When tetragonal Pt2TiMg in P4/mmm, No. 123 is calculated with PET-OMat-S (machine-learned potential), the bulk modulus K is 129 GPa. We ran optPBE-vdW on rhombohedral ordered ScSi0.5Ge0.5S3 in R3, No. 146 and found that its atomic volume is 22.3 Å³/atom.